DFT results

rhombohedral Ti₃RuTe₆ (R3̄, No. 148) was studied in r²SCAN, where its size of the spin moment per ruthenium atom with spin-orbit interaction included equals 0.19 μ_B and its total spin magnetization with SOC equals 1.95 μB per formula unit.

TlCa2PuCl8 (P2/m) was studied in r2SCAN+rVV10, where its size of the spin moment per plutonium atom with spin-orbit interaction included equals 4.55 μ_B and its total spin magnetization with SOC equals 4.86 μB per formula unit.